According to r2SCAN with half a core hole, an O atom (neighbours Zn at 1.93 Å (which has 3 O), Zn at 1.94 Å (4 O), Zn at 2.01 Å (4 O), Zn at 2.13 Å (4 O); 1.95 Å from the defect) at an O vacancy (charge +2; the missing O was bonded to 4 Zn; nearest metals Zn at 2.1 Å, Zn at 2.4 Å, Zn at 2.5 Å, Zn at 3.1 Å and Zn at 3.2 Å) in amorphous indium-zinc oxide (1:5 In:Zn) (1 eV line broadening, absolute energy scale set by the measured peak of ZnO) (remark: such values missed their lab check; a learned potential made the glass; includes a lasting rearrangement of the glass) has a X-ray absorption onset E_onset at the O K edge (0.25 Mb criterion) of 531.87 eV, a centre of gravity of the oxygen K-edge X-ray absorption spectrum over 528–548 eV of 538.73 eV, an energy position of peak 1 of 2 in the O K-edge X-ray absorption near-edge structure of 536.0 eV and a position of the 2nd of 2 oxygen K-edge absorption peaks of 544.2 eV.

According to r2SCAN with a full core hole, the mean spectrum of 8 random O atoms in amorphous gallium-zinc oxide (5:1 Ga:Zn) (undefected host, quenched structure no. 3, broadening width 1 eV, energies corrected to reproduce the experimental peak in ZnO) (remark: such values missed their lab check; a learned potential made the glass) has a X-ray absorption onset E_onset at the O K edge (0.25 Mb criterion) of 532.51 eV, a centre of gravity of the oxygen K-edge X-ray absorption spectrum over 528–548 eV of 538.76 eV and an oxygen K-shell absorption peak energy E_p (only peak) of 535.0 eV.

According to r2SCAN with a full core hole, an O atom (of a hydroxyl; neighbours Zn at 2.02 Å (which has 4 O), Zn at 2.08 Å (4 O), In at 2.46 Å (5 O); H at 0.989 Å; 0.99 Å from the defect) at interstitial H (charge +1; as a hydroxyl; nearest metals Zn at 2.2 Å, Zn at 2.4 Å, Ga at 2.4 Å, In at 2.7 Å and Zn at 2.8 Å) in amorphous InGaZnO_x (In/Ga/Zn molar ratio 1/3/6) (1 eV line broadening, absolute energy scale set by the measured peak of ZnO) (remark: such values missed their lab check; a learned potential made the glass) has a X-ray absorption onset E_onset at the O K edge (0.25 Mb criterion) of 533.23 eV, a centre of gravity of the oxygen K-edge X-ray absorption spectrum over 528–548 eV of 539.26 eV, an energy position of peak 1 of 3 in the O K-edge X-ray absorption near-edge structure of 537.5 eV, a position of the 2nd of 3 oxygen K-edge absorption peaks of 539.1 eV and an O K-edge photoabsorption peak location (no. 3 of 3) of 547.2 eV.

According to r2SCAN with half a core hole, an O atom (neighbours Ga at 1.79 Å (which has 4 O), Zn at 2.01 Å (5 O), In at 2.06 Å (6 O)) in amorphous InGaZnO4 quenched at 270 K/ps (undefected host, quenched structure no. 8, broadening width 1 eV, energies corrected to reproduce the experimental peak in ZnO) (remark: such values missed their lab check; a learned potential made the glass) has a X-ray absorption onset E_onset at the O K edge (0.25 Mb criterion) of 531.68 eV, a centre of gravity of the oxygen K-edge X-ray absorption spectrum over 528–548 eV of 538.92 eV, an energy position of peak 1 of 4 in the O K-edge X-ray absorption near-edge structure of 534.6 eV, a position of the 2nd of 4 oxygen K-edge absorption peaks of 536.2 eV, an O K-edge photoabsorption peak location (no. 3 of 4) of 539.3 eV and an O K-edge XAS peak position (4th of 4 peaks) of 542.2 eV.

According to r2SCAN with a full core hole, the mean spectrum of 8 random O atoms in amorphous In-Ga-Zn oxide (In:Ga:Zn = 1:2:1) (defect-free, quenched sample 6, 1 eV broadening, energy scale calibrated to ZnO's measured peak) (remark: such values missed their lab check; a learned potential made the glass) has a X-ray absorption onset E_onset at the O K edge (0.25 Mb criterion) of 531.96 eV, a centre of gravity of the oxygen K-edge X-ray absorption spectrum over 528–548 eV of 538.53 eV and an oxygen K-shell absorption peak energy E_p (only peak) of 534.5 eV.

According to r2SCAN with half a core hole, an O atom (neighbours Ga at 1.85 Å (which has 4 O), Ga at 2.00 Å (5 O), In at 2.10 Å (6 O)) in amorphous InGaZnO_x (In/Ga/Zn molar ratio 2/3/1) (undefected host, quenched structure no. 8, broadening width 1 eV, energies corrected to reproduce the experimental peak in ZnO) (remark: such values missed their lab check; a learned potential made the glass) has a X-ray absorption onset E_onset at the O K edge (0.25 Mb criterion) of 531.98 eV, a centre of gravity of the oxygen K-edge X-ray absorption spectrum over 528–548 eV of 539.09 eV, an energy position of peak 1 of 2 in the O K-edge X-ray absorption near-edge structure of 534.6 eV and a position of the 2nd of 2 oxygen K-edge absorption peaks of 541.5 eV.

According to LAK with a full core hole on r2SCAN geometries, an O atom (neighbours Ga at 1.87 Å (which has 4 O), Zn at 1.96 Å (4 O), Zn at 2.04 Å (5 O), Zn at 2.08 Å (4 O)) in amorphous InGaZnO_x (In/Ga/Zn molar ratio 5/1/3) (undefected host, quenched structure no. 5, broadening width 1 eV, energies corrected to reproduce the experimental peak in ZnO) (remark: such values missed their lab check; a learned potential made the glass) has a X-ray absorption onset E_onset at the O K edge (0.25 Mb criterion) of 532.60 eV, a centre of gravity of the oxygen K-edge X-ray absorption spectrum over 528–548 eV of 538.59 eV, an energy position of peak 1 of 2 in the O K-edge X-ray absorption near-edge structure of 534.9 eV and a position of the 2nd of 2 oxygen K-edge absorption peaks of 545.1 eV.

At the LAK with a full core hole on r2SCAN geometries level, an O atom (neighbours Ga at 1.89 Å (which has 5 O), Ga at 1.90 Å (4 O), Zn at 1.95 Å (4 O), Zn at 2.32 Å (5 O)) in amorphous InGaZnO_x (In/Ga/Zn molar ratio 1/3/2) (undefected host, quenched structure no. 6, broadening width 1 eV, energies corrected to reproduce the experimental peak in ZnO) (remark: such values missed their lab check; a learned potential made the glass) shows a X-ray absorption onset E_onset at the O K edge (0.25 Mb criterion) of 532.84 eV, a centre of gravity of the oxygen K-edge X-ray absorption spectrum over 528–548 eV of 538.57 eV and an oxygen K-shell absorption peak energy E_p (only peak) of 535.4 eV.

According to LAK with a full core hole on r2SCAN geometries, an O atom (of a hydroxyl; neighbours In at 2.18 Å (which has 5 O), In at 2.30 Å (6 O), In at 2.63 Å (6 O); H at 0.978 Å; 0.98 Å from the defect) at interstitial H (charge +1; as a hydroxyl; nearest metals Zn at 2.7 Å, In at 2.7 Å, In at 2.9 Å, Zn at 3.0 Å and In at 3.2 Å) in amorphous indium-zinc oxide (2:1 In:Zn) (1 eV line broadening, absolute energy scale set by the measured peak of ZnO) (remark: such values missed their lab check; a learned potential made the glass) has a X-ray absorption onset E_onset at the O K edge (0.25 Mb criterion) of 533.28 eV, a centre of gravity of the oxygen K-edge X-ray absorption spectrum over 528–548 eV of 538.78 eV, an energy position of peak 1 of 2 in the O K-edge X-ray absorption near-edge structure of 536.0 eV and a position of the 2nd of 2 oxygen K-edge absorption peaks of 538.9 eV.

According to r2SCAN with a full core hole, an O atom (neighbours In at 2.05 Å (which has 6 O), In at 2.13 Å (6 O), In at 2.14 Å (6 O)) in amorphous form of In2O3 (undefected host, quenched structure no. 6, broadening width 1 eV, energies corrected to reproduce the experimental peak in ZnO) (remark: such values missed their lab check; a learned potential made the glass) has a X-ray absorption onset E_onset at the O K edge (0.25 Mb criterion) of 531.39 eV, a centre of gravity of the oxygen K-edge X-ray absorption spectrum over 528–548 eV of 538.14 eV, an energy position of peak 1 of 2 in the O K-edge X-ray absorption near-edge structure of 532.8 eV and a position of the 2nd of 2 oxygen K-edge absorption peaks of 536.9 eV.

At the LAK with a full core hole on r2SCAN geometries level, an O atom (of a hydroxyl; neighbours Ga at 1.87 Å (which has 4 O), Zn at 2.08 Å (4 O), Zn at 2.20 Å (4 O); H at 0.974 Å; 0.97 Å from the defect) at interstitial H (charge +1; as a hydroxyl; nearest metals Zn at 2.5 Å, Ga at 2.5 Å, Zn at 2.6 Å, Zn at 2.9 Å and Zn at 3.1 Å) in amorphous Ga-Zn oxide (Ga:Zn = 1:2) (1 eV broadening, energy scale calibrated to ZnO's measured peak) (remark: such values missed their lab check; a learned potential made the glass) shows a X-ray absorption onset E_onset at the O K edge (0.25 Mb criterion) of 533.88 eV, a centre of gravity of the oxygen K-edge X-ray absorption spectrum over 528–548 eV of 539.33 eV, an energy position of peak 1 of 2 in the O K-edge X-ray absorption near-edge structure of 536.7 eV and a position of the 2nd of 2 oxygen K-edge absorption peaks of 539.3 eV.

At the r2SCAN with a full core hole level, an O atom (neighbours Ga at 1.79 Å (which has 4 O), Zn at 1.92 Å (4 O), Zn at 1.93 Å (4 O)) in amorphous gallium-zinc oxide (1:5 Ga:Zn) (undefected host, quenched structure no. 2, broadening width 1 eV, energies corrected to reproduce the experimental peak in ZnO) (remark: such values missed their lab check; a learned potential made the glass) shows a X-ray absorption onset E_onset at the O K edge (0.25 Mb criterion) of 532.02 eV, a centre of gravity of the oxygen K-edge X-ray absorption spectrum over 528–548 eV of 538.67 eV, an energy position of peak 1 of 2 in the O K-edge X-ray absorption near-edge structure of 536.3 eV and a position of the 2nd of 2 oxygen K-edge absorption peaks of 543.9 eV.

According to LAK with a full core hole on r2SCAN geometries, an O atom (neighbours Ga at 1.93 Å (which has 5 O), In at 2.13 Å (5 O), In at 2.14 Å (5 O); 2.8 Å from the defect) at an O vacancy (charge 0; the missing O was bonded to 2 In and 1 Ga; nearest metals Ga at 1.7 Å, In at 1.9 Å, In at 2.4 Å, In at 3.0 Å and Ga at 3.1 Å) in amorphous indium-gallium oxide (2:1 In:Ga) (1 eV line broadening, absolute energy scale set by the measured peak of ZnO) (remark: such values missed their lab check; a learned potential made the glass) has a X-ray absorption onset E_onset at the O K edge (0.25 Mb criterion) of 531.01 eV, a centre of gravity of the oxygen K-edge X-ray absorption spectrum over 528–548 eV of 538.64 eV, an energy position of peak 1 of 4 in the O K-edge X-ray absorption near-edge structure of 533.8 eV, a position of the 2nd of 4 oxygen K-edge absorption peaks of 537.5 eV, an O K-edge photoabsorption peak location (no. 3 of 4) of 540.9 eV and an O K-edge XAS peak position (4th of 4 peaks) of 546.9 eV.

At the LAK with a full core hole on r2SCAN geometries level, an O atom (neighbours Ga at 1.88 Å (which has 4 O), Ga at 1.91 Å (4 O), In at 2.18 Å (5 O), In at 2.26 Å (5 O)) in amorphous indium-gallium oxide (1:1 In:Ga) (undefected host, quenched structure no. 8, broadening width 1 eV, energies corrected to reproduce the experimental peak in ZnO) (remark: such values missed their lab check; a learned potential made the glass) shows a X-ray absorption onset E_onset at the O K edge (0.25 Mb criterion) of 533.08 eV, a centre of gravity of the oxygen K-edge X-ray absorption spectrum over 528–548 eV of 538.75 eV, an energy position of peak 1 of 3 in the O K-edge X-ray absorption near-edge structure of 534.8 eV, a position of the 2nd of 3 oxygen K-edge absorption peaks of 536.9 eV and an O K-edge photoabsorption peak location (no. 3 of 3) of 541.0 eV.

At the LAK with a full core hole on r2SCAN geometries level, an O atom (neighbours In at 2.11 Å (which has 5 O), Ga at 2.14 Å (5 O), In at 2.18 Å (6 O), In at 2.19 Å (5 O)) in amorphous indium-gallium oxide (1:2 In:Ga) (undefected host, quenched structure no. 5, broadening width 1 eV, energies corrected to reproduce the experimental peak in ZnO) (remark: such values missed their lab check; a learned potential made the glass) shows a X-ray absorption onset E_onset at the O K edge (0.25 Mb criterion) of 531.82 eV, a centre of gravity of the oxygen K-edge X-ray absorption spectrum over 528–548 eV of 538.28 eV, an energy position of peak 1 of 4 in the O K-edge X-ray absorption near-edge structure of 533.1 eV, a position of the 2nd of 4 oxygen K-edge absorption peaks of 537.0 eV, an O K-edge photoabsorption peak location (no. 3 of 4) of 539.2 eV and an O K-edge XAS peak position (4th of 4 peaks) of 545.7 eV.

According to LAK with a full core hole on r2SCAN geometries, an O atom (neighbours Ga at 1.82 Å (which has 5 O), Zn at 1.90 Å (4 O), Zn at 1.94 Å (4 O)) in amorphous gallium-zinc oxide (2:1 Ga:Zn) (undefected host, quenched structure no. 3, broadening width 1 eV, energies corrected to reproduce the experimental peak in ZnO) (remark: such values missed their lab check; a learned potential made the glass) has a X-ray absorption onset E_onset at the O K edge (0.25 Mb criterion) of 532.20 eV, a centre of gravity of the oxygen K-edge X-ray absorption spectrum over 528–548 eV of 538.61 eV, an energy position of peak 1 of 3 in the O K-edge X-ray absorption near-edge structure of 535.2 eV, a position of the 2nd of 3 oxygen K-edge absorption peaks of 538.5 eV and an O K-edge photoabsorption peak location (no. 3 of 3) of 542.1 eV.